Calculated properties

When a vacuum-separated HfO$_2$ (111) slab containing 5 cation planes and constructed from the non-centrosymmetric orthorhombic structure (space group Pca2_1) (c as the polar axis, uptake of 3 H$_2$O per surface in a 45 Å² cell) is calculated with LDA on r²SCAN+rVV10 geometries (remark: not checked against measurements; includes the effect of the field from its faces' net charge), the slab energy in excess of the bulk crystal and free H$_2$O at 0 K, divided by the total area of both surfaces is -0.178 J/m² and the E$_{rel}$ w.r.t. monoclinic P21/c bulk and H$_2$O(g) at 0 K is -1.2 meV per cation.
When a vacuum-separated ZrO$_2$ (101) slab containing 8 cation planes and constructed from the non-centrosymmetric orthorhombic structure (space group Pca2_1) (c as the polar axis, uptake of 1 NH$_3$ per surface in a 37 Å² cell) is calculated with LDA on r²SCAN+rVV10 geometries (remark: not checked against measurements; includes the effect of the field from its faces' net charge; it may have no barrier to the lower form; only metastable), the slab energy in excess of the bulk crystal and free NH$_3$ at 0 K, divided by the total area of both surfaces is 1.293 J/m², the E$_{rel}$ w.r.t. monoclinic P21/c bulk and NH$_3$(g) at 0 K is 414.0 meV per cation and the mean NH$_3$ uptake energy per molecule, relative to the adsorbate-free film (negative if downhill) is -1.690 eV.
We ran LDA on r²SCAN+rVV10 geometries on a vacuum-separated Hf$_{0.5}$Zr$_{0.5}$O$_2$ (101) slab containing 3 cation planes and constructed from the tetragonal structure (space group P42/nmc) (3.6 × 3.6 × 5.2 Å cell setting, Hf/Zr ordered in alternate layers, 4 O removed per 45 Å² of each surface and 2 F added per atom removed) (remark: not checked against measurements; the film left that phase as it relaxed, and what it became depends on the search; the phase may yet survive in DFT) and found that its slab excess energy over the bulk crystal and isolated HF and H$_2$O at 0 K, divided by the combined area of both faces is -1.097 J/m², its ΔE vs. bulk m-phase (P21/c) and free HF and H$_2$O at 0 K is -429.6 meV per cation, its ΔE per O → 2 F exchange vs. the bare slab (HF in, H$_2$O out, negative if favorable) is -1.782 eV and its abs. face-to-face vacuum-level offset is 0.82 eV.